Crystal	System	Functional	Remark	Energy of the final state relative to the neutral passivated site alone and a hole at the valence edge of Si0.75Ge0.25 [eV]
a Ge dangling bond (backed by two Si and one Ge) near the interface of SiO2 on relaxed Si0.75Ge0.25(001)	0.9 Å into the Si0.75Ge0.25 from interface 1, total charge +1, reaction: Ge-H → bare Ge + H in a nearby bond	HISS	one path at one site in one model; the products have a lower arrangement; the same calculation in HSE06 missed its lab check	2.05